Calculated properties

Ge1 La3 Se2 (space group No. 12), Si substituting for Ge (SiGe), 1 of 5 replaced; r²SCAN; substitution energy: 0.47 eV
Ba2 Cu1 Ga7 (space group No. 21), Sn substituting for Ga (SnGa) (site 1 of 5), 1 of 21 replaced; r2SCAN+SOC (remark: doubtful: it includes the strain energy of another functional's geometry); substitution energy: 0.18 eV
Cu1 S1 Tl1 (space group No. 129), Pd substituting for Cu (PdCu), 1 of 8 replaced; LDA (remark: doubtful: it includes the strain energy of another functional's geometry); substitution energy: 0.05 eV
Se6 Sn2 Zr1 (space group No. 164), P substituting for Se (PSe) (site 3 of 3), 1 of 24 replaced; rVV10; substitution energy: 1.62 eV
Al1 In2 Zr1 (space group No. 139), Si substituting for Al (SiAl), 1 of 9 replaced; r²SCAN; substitution energy: 0.10 eV
Hf1 Si6 Ta1 V1 (space group No. 3), Sc substituting for Ta ($\mathrm{Sc_{Ta}}$), 1 of 4 replaced; r2SCAN+SOC; substitution energy: 0.67 eV
Ag2 Nb1 Pd9 (space group No. 123), In substituting for Pd (InPd) (site 1 of 4), 1 of 18 replaced; PET-MAD-S 1.6 (machine-learned potential); substitution energy: 0.66 eV
InSb-IV (space group No. 63), Te substituting for In (TeIn) (site 2 of 2), 1 of 12 replaced; GGA-PBEsol (remark: doubtful); substitution energy: 0.35 eV
Pb6 S1 Se2 Te3 (space group No. 1), Sb substituting for Te (SbTe) (site 2 of 3), 1 of 6 replaced; r²SCAN (remark: doubtful: it includes the strain energy of another functional's geometry); substitution energy: 1.46 eV
Al1 As3 B1 Ga1 (space group No. 6), Se substituting for As (SeAs) (site 6 of 6), 1 of 24 replaced; GGA-PBEsol; substitution energy: 0.69 eV
Hf2Sn2S3Se5 (space group P3m1), Bi substituting for Se (site 3 of 5), 1 in 15; rVV10; substitution energy: 2.69 eV
Ag2 Ge1 Se1 Te2 (space group No. 8), B substituting for Ge (BGe), 1 of 6 replaced; PET-OMAD-S (machine-learned potential); substitution energy: 0.97 eV
SnGeO4 (space group Cmmm), Ga substituting for Ge, 1 in 8; SG4; substitution energy: 1.24 eV
Al3 Co2 Pt1 Zr3 (space group No. 189), Ru substituting for Co (RuCo), 1 of 6 replaced; r²SCAN; substitution energy: -0.51 eV
In3 Sc12 Zr1 (space group No. 123), Ga substituting for In (GaIn) (site 2 of 2), 1 of 6 replaced; HSE; substitution energy: 0.13 eV
Ag4 Al3 La2 Zn1 (space group No. 21), Si substituting for Al (SiAl) (4-fold site), 1 of 9 replaced; r²SCAN; substitution energy: -0.05 eV
CoNi2Cu (space group P4/mmm), Au substituting for Cu, 1 in 8; SevenNet-0 (machine-learned potential); substitution energy: 0.03 eV
Au1 Ba1 Cu1 (space group No. 187), Zn substituting for Au (ZnAu), 1 of 8 replaced; HSE; substitution energy: 0.99 eV
La1 Ni1 Sc2 (space group No. 123), Co substituting for Ni (CoNi), 1 of 8 replaced; MACE-MPA-0 (machine-learned potential); substitution energy: 0.27 eV
Ni7 W1 (space group No. 187), Pd substituting for Ni (PdNi) (site 3 of 3), 1 of 21 replaced; r2SCAN+rVV10 (remark: doubtful: a missing or small moment may come from starting with too little spin, or none); substitution energy: 0.25 eV
TiAu2 (space group I4/mmm), Bi substituting for Au, 1 in 18; MACE-MPA-0 (machine-learned potential); substitution energy: 1.94 eV
Pd4 Sn7 Sr3 (space group No. 2), Ag substituting for Pd (AgPd) (5-fold site), 1 of 8 replaced; HSE (remark: doubtful: it includes the strain energy of another functional's geometry); substitution energy: 1.35 eV
Zr5Si3 (space group Fmmm), W substituting for Zr (14-fold site), 1 in 20; r²SCAN; substitution energy: 0.52 eV
Hf4 Pd1 (space group No. 139), Zr substituting for Hf (ZrHf) (13-fold site), 1 of 20 replaced; PET-OMat-S (machine-learned potential); substitution energy: 0.02 eV